Simulation summary

formula & space group & functional & result \\
\hline
WCrCN & I-4m2 & LDA & DOS near EF (about ±0.2 eV) 0.681 states/eV per atom; spin polarization around the Fermi energy 15.19 %; highest spin magnetic moment among all atomic sites 1.662 μB \\
ZnAl & Cm & PBEsol & formation energy from the elements 0.02 eV atom⁻¹ \\